Simulation summary

Q: What does PBEsol ΔSCF on HSE06 geometries give for a Si atom (bonded to 1 F at 1.58 Å, 2 O at 1.64 to 1.65 Å and 1 N at 1.75 Å; bonded to the added F; 2.4 Å into the amorphous Si4O5N2 from the interface) at an O vacancy with added F (charge 0; spin moment 1 μB; 2.1 Å into the amorphous Si4O5N2 from the interface) in a stack of Si4O5N2 on Si(001) (remark: atoms' shifts narrowly missed their lab check; one small model of the interface; the frozen core made Si's shifts 12% too large in test molecules; includes this model's interface dipole)?
A: The initial-state contribution to the Si 2p core-level shift relative to the mean line position inside the defect-free Si is 2.11 eV and the final-state shift ΔE_FS(Si 2p) from the mean line inside defect-free Si is 1.84 eV.